DFT results

With r2SCAN on HSE06 geometries, we obtain for a vacancy–Si defect pair (VAl–SiAl) in alpha-alumina (No. 167) (charge -1, spin 1/2, about C1 symmetry, nucleus: Al with 6 O at 1.91 to 1.93 Å, part of the defect, 3.75 Å from the atom with the most spin) a ²⁷Al CQ of 3.42 MHz and an atomic spin population (Voronoi partitioning) of 0.000 electrons.
With hybrid DFT (HSE06), we obtain for a C-on-Al substitution (CAl) in wurtzite aluminum nitride (charge -2, spin 1/2, about Cs symmetry, nucleus: Al with 4 N at 1.88 to 1.95 Å, 3.15 Å from the atom with the most spin, mean of 2 alike) (remark: this charge is never the stable one) a ²⁷Al CQ of -3.66 MHz, a η of 0.22, an atomic spin population (Voronoi partitioning) of 0.013 electrons, a spin-up minus spin-down s occupation in the atom's PAW sphere of 0.005 electrons, a p-orbital spin population in the atom's PAW sphere of 0.005 electrons and a d-orbital spin population in the atom's PAW sphere of 0.001 electrons.